ωB97M-V/SMD//B3LYP-D4 gives the aqueous cleavage of the Ti-O bond of Ti(OH)F2-OTi(OH)3 (a cluster model of TiO2) by H2O2 (keeping its O-O bond) (3 further explicit waters, etchant at 1 mol/L, a path on which the metal first binds the new group) (remark: this method missed its lab check; the metal has fewer neighbors than in many solids, so may react far more easily than its film; the metal may hold too few waters; ωB97M-V's barriers on metals are below measured ones; forms with a further bridge, which can be much lower, were left out) a contribution of the gas-phase electronic energy to Δ‡G at T = 25 °C of 53.8 kJ mol⁻¹, a solvation part of ΔG_act (continuum model, T = 25 °C) of -12.9 kJ mol⁻¹, a zero-point correction to the Gibbs free energy barrier at 25 °C of -1.6 kJ mol⁻¹, a finite-temperature enthalpy correction to the Gibbs free energy barrier (without ZPVE) at 25 °C of -0.2 kJ mol⁻¹ and a −TΔS‡ at 25 °C of -0.8 kJ mol⁻¹.
ωB97M-V/SMD//B3LYP-D4 predicts that the aqueous Al–P oxidation reaction between Br₂ and the AlCl₂(H₂O)–PH₂ molecular cluster model of AlP (3 additional explicit water molecules, 1 M etchant, stepwise oxidation) (remark: this method missed its lab check; rough, as its top isn't a saddle; the metal has fewer neighbors than in many solids, so may react far more easily than its film; the metal may hold too few waters; ωB97M-V's barriers on metals are below measured ones) has a contribution of the gas-phase electronic energy to Δ‡G at T = 25 °C of 32.3 kJ mol⁻¹, a solvation part of ΔG_act (continuum model, T = 25 °C) of -30.4 kJ mol⁻¹, a zero-point correction to the Gibbs free energy barrier at 25 °C of 0.9 kJ mol⁻¹, a finite-temperature enthalpy correction to the Gibbs free energy barrier (without ZPVE) at 25 °C of -3.0 kJ mol⁻¹ and a −TΔS‡ at 25 °C of 4.3 kJ mol⁻¹.
ωB97M-V/SMD//B3LYP-D4 gives Si–Ge bond cleavage in Si(GeH₃)(OH)₂-GeH₃ (a cluster model of SiGe) by OH⁻ in aqueous solution (2 extra explicit H2O, [etchant] = 1 M, associative pathway) (remark: this method missed its lab check; ωB97M-V's barriers for Ge and SiGe are far above those from measured etch rates) a contribution of the gas-phase electronic energy to Δ‡G at T = 25 °C of 45.3 kJ mol⁻¹, a solvation part of ΔG_act (continuum model, T = 25 °C) of 4.2 kJ mol⁻¹, a zero-point correction to the Gibbs free energy barrier at 25 °C of -3.5 kJ mol⁻¹, a finite-temperature enthalpy correction to the Gibbs free energy barrier (without ZPVE) at 25 °C of -3.5 kJ mol⁻¹ and a −TΔS‡ at 25 °C of 9.4 kJ mol⁻¹.
ωB97M-V/SMD//B3LYP-D4 predicts that the aqueous-phase reaction in which the HO₂⁻ anion oxidizes the Si-H bond of a SiH(SiH₃)₂-H cluster used to model silicon (4 additional explicit water molecules, 1 M etchant, stepwise oxidation) (remark: this method missed its lab check) has a contribution of the gas-phase electronic energy to Δ‡G at T = 25 °C of -32.7 kJ mol⁻¹, a solvation part of ΔG_act (continuum model, T = 25 °C) of 67.7 kJ mol⁻¹, a zero-point correction to the Gibbs free energy barrier at 25 °C of 0.6 kJ mol⁻¹, a finite-temperature enthalpy correction to the Gibbs free energy barrier (without ZPVE) at 25 °C of 2.8 kJ mol⁻¹ and a −TΔS‡ at 25 °C of 44.9 kJ mol⁻¹.
ωB97M-V/SMD//B3LYP-D4 predicts that the aqueous reaction in which H₂O₂ combined with HF oxidizes the silicon–silicon bond of Si(SiH₃)₃-SiH₃ (a molecular model of silicon) (3 additional explicit water molecules, 1 M preassociated etchant, stepwise oxidation) (remark: this method missed its lab check) has a contribution of the gas-phase electronic energy to Δ‡G at T = 25 °C of 126.1 kJ mol⁻¹, a solvation part of ΔG_act (continuum model, T = 25 °C) of -57.3 kJ mol⁻¹, a zero-point correction to the Gibbs free energy barrier at 25 °C of 0.5 kJ mol⁻¹, a finite-temperature enthalpy correction to the Gibbs free energy barrier (without ZPVE) at 25 °C of 4.1 kJ mol⁻¹ and a −TΔS‡ at 25 °C of 43.9 kJ mol⁻¹.
ωB97M-V/SMD//B3LYP-D4 gives the aqueous cleavage of the Si-H bond of Si-H at a corner of a ten-atom cage cut from silicon and capped with H, as on a (111) face (a cluster model of silicon) by NH2O⁻ (3 further explicit waters, etchant at 1 mol/L, associative path) (remark: this method missed its lab check) a contribution of the gas-phase electronic energy to Δ‡G at T = 25 °C of -8.5 kJ mol⁻¹, a solvation part of ΔG_act (continuum model, T = 25 °C) of 58.7 kJ mol⁻¹, a zero-point correction to the Gibbs free energy barrier at 25 °C of -2.5 kJ mol⁻¹, a finite-temperature enthalpy correction to the Gibbs free energy barrier (without ZPVE) at 25 °C of 1.4 kJ mol⁻¹ and a −TΔS‡ at 25 °C of 53.0 kJ mol⁻¹.
ωB97M-V/SMD//B3LYP-D4 gives Si–O bond cleavage in Si(OSiH₃)(OH)₂-OH (a cluster model of SiO₂) by H₂F₃⁻ in aqueous solution (3 extra explicit H2O, [etchant] = 1 M, associative pathway) (remark: this method missed its lab check) a contribution of the gas-phase electronic energy to Δ‡G at T = 25 °C of -89.4 kJ mol⁻¹, a solvation part of ΔG_act (continuum model, T = 25 °C) of 64.2 kJ mol⁻¹, a zero-point correction to the Gibbs free energy barrier at 25 °C of 13.7 kJ mol⁻¹, a finite-temperature enthalpy correction to the Gibbs free energy barrier (without ZPVE) at 25 °C of -1.1 kJ mol⁻¹ and a −TΔS‡ at 25 °C of 58.1 kJ mol⁻¹.
ωB97M-V/SMD//B3LYP-D4 predicts that the reaction of HF with Zr(OH)₃–OZr(OH)₃ (model compound for ZrO₂) that cleaves the Zr–O linkage in aqueous solution (2 additional explicit H₂O, etchant at 1 mol L⁻¹, path starting with binding of the new group at the metal center) (remark: this method missed its lab check; the metal has fewer neighbors than in many solids, so may react far more easily than its film; the metal may hold too few waters; ωB97M-V's barriers on metals are below measured ones; forms with a further bridge, which can be much lower, were left out) has a contribution of the gas-phase electronic energy to Δ‡G at T = 25 °C of 56.2 kJ mol⁻¹, a solvation part of ΔG_act (continuum model, T = 25 °C) of 7.5 kJ mol⁻¹, a zero-point correction to the Gibbs free energy barrier at 25 °C of -12.1 kJ mol⁻¹, a finite-temperature enthalpy correction to the Gibbs free energy barrier (without ZPVE) at 25 °C of -3.4 kJ mol⁻¹ and a −TΔS‡ at 25 °C of 7.9 kJ mol⁻¹.